DFT results

K3PdMnO4 (space group Cmcm) | r2SCAN | maximum atom-resolved spin moment: 3.600 μ_B